Computed values

| compound | space group | method | remark | result |
|---|---|---|---|---|
| tetragonal CdZn2SeTe2 | I-4m2 | Stillinger-Weber (force field) | - | G_VRH 23.84 GPa; Young's modulus (Voigt–Reuss–Hill average) 62.60 GPa; C11 81.69 GPa; C12 36.21 GPa; C13 46.01 GPa; C33 84.58 GPa |
| orthorhombic Sr8ZnAg | Cmmm | PET-OMat-S (machine-learned potential) | - | G_VRH 8.22 GPa; Young's modulus (Voigt–Reuss–Hill average) 20.69 GPa; highest phonon frequency at q = 0 for the cell used in the calculation 109.0 cm^-1; excess enthalpy over a mechanical mixture of I4/mmm Sr4Zn and I4/mmm Sr4Ag 6.679 meV per atom; Poisson's ratio (Voigt–Reuss–Hill average) 0.258; longitudinal sound speed in the polycrystalline material 2.782 km/s |
| orthorhombic Gd3Pd3CdSn2 | Amm2 | PET-OMat-S (machine-learned potential) | - | G_VRH 28.08 GPa; Young's modulus (Voigt–Reuss–Hill average) 75.60 GPa; highest phonon frequency at q = 0 for the cell used in the calculation 158.0 cm^-1; excess enthalpy over a mechanical mixture of P-62m GdPdSn and P-62m GdPdCd 5.005 meV per atom; Poisson's ratio (Voigt–Reuss–Hill average) 0.346; longitudinal sound speed in the polycrystalline material 3.581 km/s |
| hexagonal La2Ni2AsP | P-6m2 | PET-OMat-S (machine-learned potential) | - | G_VRH 42.16 GPa; Young's modulus (Voigt–Reuss–Hill average) 111.0 GPa; C11 166.9 GPa; C12 80.32 GPa; C13 72.73 GPa; C33 131.3 GPa |
| WO3 | P4/nmm | r2SCAN | - | G_VRH 99.91 GPa; Young's modulus (Voigt–Reuss–Hill average) 252.2 GPa; C11 361.6 GPa; C12 207.6 GPa; C13 94.43 GPa; C44 62.09 GPa |
| monoclinic Cu5AgAl9 | C2 | PET-OMAD-S (machine-learned potential) | - | G_VRH 38.81 GPa; Young's modulus (Voigt–Reuss–Hill average) 103.1 GPa; highest phonon frequency at q = 0 for the cell used in the calculation 329.9 cm^-1; excess enthalpy over a mechanical mixture of Immm Ag2Al3 and Immm Cu2Al3 9.745 meV per atom; Poisson's ratio (Voigt–Reuss–Hill average) 0.328; longitudinal sound speed in the polycrystalline material 5.403 km/s |
| In2GaPAs2 | Pm | PBEsol | - | G_VRH 31.31 GPa; Young's modulus (Voigt–Reuss–Hill average) 80.35 GPa; highest phonon frequency at q = 0 for the cell used in the calculation 328.0 cm^-1; excess enthalpy over a mechanical mixture of Pm In3PAs2 and Pm Ga3PAs2 18.95 meV per atom; Poisson's ratio (Voigt–Reuss–Hill average) 0.283; calculated Vickers hardness (empirical relation) 4.728 GPa |
| tetragonal Zr2PdAl2 | P4/mbm | SevenNet-l3i5 (machine-learned potential) | doubtful: the cell is unstable against strain in DFT | G_VRH 41.32 GPa; Young's modulus (Voigt–Reuss–Hill average) 109.7 GPa; C11 155.7 GPa; C12 105.1 GPa; C13 81.38 GPa; C33 124.6 GPa |
| quaternary Heusler TiFeCoSn | - | MACE-MPA-0 (machine-learned potential) | - | G_VRH 69.26 GPa; Young's modulus (Voigt–Reuss–Hill average) 182.2 GPa; C11 218.2 GPa; C12 137.7 GPa; C44 99.62 GPa; Poisson's ratio (Voigt–Reuss–Hill average) 0.315 |
| monoclinic Sc2Zr2Se3S3 | Pm | SevenNet-0 (machine-learned potential) | - | G_VRH 24.13 GPa; Young's modulus (Voigt–Reuss–Hill average) 57.72 GPa; highest phonon frequency at q = 0 for the cell used in the calculation 298.8 cm^-1; excess enthalpy over a mechanical mixture of P-6c2 ScZrSe3 and P-6c2 ScZrS3 0.029 meV per atom; Poisson's ratio (Voigt–Reuss–Hill average) 0.196; longitudinal sound speed in the polycrystalline material 3.871 km/s |
| orthorhombic AlIn2N2P | Imm2 | r2SCAN | - | G_VRH 56.29 GPa; Young's modulus (Voigt–Reuss–Hill average) 146.2 GPa; Poisson's ratio (Voigt–Reuss–Hill average) 0.299; longitudinal sound speed in the polycrystalline material 6.114 km/s; polycrystalline transverse sound velocity 3.275 km/s; Debye temperature (elastic) 426.5 K |
| rhombohedral Sc4Ir2Rh | R-3m | PET-OMat-S (machine-learned potential) | - | G_VRH 41.27 GPa; Young's modulus (Voigt–Reuss–Hill average) 111.4 GPa; C11 179.8 GPa; C12 93.60 GPa; C13 102.8 GPa; C33 158.0 GPa |
| Fe5Sb4 | I4/m | PET-OMat-S (machine-learned potential) | - | G_VRH 26.78 GPa; Young's modulus (Voigt–Reuss–Hill average) 70.92 GPa; C11 96.14 GPa; C12 68.39 GPa; C13 54.53 GPa; C33 72.58 GPa |
| tetragonal Ga2GeS | I-42d | SevenNet-0 (machine-learned potential) | - | G_VRH 8.20 GPa; Young's modulus (Voigt–Reuss–Hill average) 23.10 GPa; C11 51.09 GPa; C12 44.06 GPa; C13 34.53 GPa; C33 50.57 GPa |
| Zn2WO4 | C2/c | PET-MAD-S 1.6 (machine-learned potential) | - | G_VRH 41.07 GPa; Young's modulus (Voigt–Reuss–Hill average) 106.3 GPa; Poisson's ratio (Voigt–Reuss–Hill average) 0.295; longitudinal sound speed in the polycrystalline material 4.592 km/s; polycrystalline transverse sound velocity 2.477 km/s; Debye temperature (elastic) 346.4 K |
| MnFeCo5 | P2/m | MEAM (force field) | - | G_VRH 73.18 GPa; Young's modulus (Voigt–Reuss–Hill average) 194.1 GPa; highest phonon frequency at q = 0 for the cell used in the calculation 267.3 cm^-1; excess enthalpy over a mechanical mixture of R-3m Mn2Co5 and R-3m Fe2Co5 -6.184 meV per atom; Poisson's ratio (Voigt–Reuss–Hill average) 0.326; longitudinal sound speed in the polycrystalline material 5.774 km/s |
| orthorhombic Sc2Nb2BiAs | Cmcm | SevenNet-l3i5 (machine-learned potential) | - | G_VRH 23.84 GPa; Young's modulus (Voigt–Reuss–Hill average) 65.92 GPa; highest phonon frequency at q = 0 for the cell used in the calculation 233.4 cm^-1; excess enthalpy over a mechanical mixture of I4/mmm ScNbBi and I4/mmm ScNbAs 45.63 meV per atom; Poisson's ratio (Voigt–Reuss–Hill average) 0.383; longitudinal sound speed in the polycrystalline material 4.119 km/s |
| orthorhombic Sr2Ca2MgZn3 | Fmmm | MACE-MPA-0 (machine-learned potential) | - | G_VRH 15.67 GPa; Young's modulus (Voigt–Reuss–Hill average) 38.76 GPa; highest phonon frequency at q = 0 for the cell used in the calculation 183.1 cm^-1; excess enthalpy over a mechanical mixture of I4/mmm Sr4MgZn3 and I4/mmm Ca4MgZn3 11.98 meV per atom; Poisson's ratio (Voigt–Reuss–Hill average) 0.236; longitudinal sound speed in the polycrystalline material 3.663 km/s |
| trigonal ZrW2CrMo2N6 | P312 | MACE-MPA-0 (machine-learned potential) | - | G_VRH 125.0 GPa; Young's modulus (Voigt–Reuss–Hill average) 331.8 GPa; C11 441.3 GPa; C12 206.4 GPa; C13 234.7 GPa; C33 742.4 GPa |
| V11Pt | Immm | MEAM (force field) | - | G_VRH 57.85 GPa; Young's modulus (Voigt–Reuss–Hill average) 155.3 GPa; Poisson's ratio (Voigt–Reuss–Hill average) 0.342; longitudinal sound speed in the polycrystalline material 5.684 km/s; polycrystalline transverse sound velocity 2.785 km/s; Debye temperature (elastic) 386.2 K |
| monoclinic SrCa2Cu3O6 | C2/m | SevenNet-0 (machine-learned potential) | - | G_VRH 58.50 GPa; Young's modulus (Voigt–Reuss–Hill average) 149.8 GPa; highest phonon frequency at q = 0 for the cell used in the calculation 517.6 cm^-1; excess enthalpy over a mechanical mixture of P4/mmm SrCuO2 and P4/mmm CaCuO2 8.308 meV per atom; Poisson's ratio (Voigt–Reuss–Hill average) 0.280; longitudinal sound speed in the polycrystalline material 6.188 km/s |
| MoInO4 | P21/c | PET-OMat-S (machine-learned potential) | - | G_VRH 62.97 GPa; Young's modulus (Voigt–Reuss–Hill average) 165.7 GPa; Poisson's ratio (Voigt–Reuss–Hill average) 0.316; longitudinal sound speed in the polycrystalline material 6.179 km/s; polycrystalline transverse sound velocity 3.204 km/s; Debye temperature (elastic) 461.3 K |
| tetragonal BaMgAgGe2 | I-4m2 | PET-OMAD-S (machine-learned potential) | - | G_VRH 36.02 GPa; Young's modulus (Voigt–Reuss–Hill average) 88.39 GPa; C11 99.34 GPa; C12 23.59 GPa; C13 37.19 GPa; C33 91.09 GPa |
| Zn2AlInN2O2 | Pc | MACE-MPA-0 (machine-learned potential) | - | G_VRH 55.36 GPa; Young's modulus (Voigt–Reuss–Hill average) 145.0 GPa; highest phonon frequency at q = 0 for the cell used in the calculation 690.9 cm^-1; excess enthalpy over a mechanical mixture of Pca21 ZnAlNO and Pca21 ZnInNO 28.68 meV per atom; Poisson's ratio (Voigt–Reuss–Hill average) 0.309; longitudinal sound speed in the polycrystalline material 6.086 km/s |